crystal & symmetry & functional & density of states N(E) averaged over approximately E$_{F}$ ± 0.2 eV [states/eV per atom] & spin polarisation near the Fermi level [%] & largest on-site spin moment [μB] \\
\hline
Mn$_{5}$FeAu$_{2}$N$_{2}$ & I4/mmm & PBEsol & 0.865 & -13.83 & 3.079 \\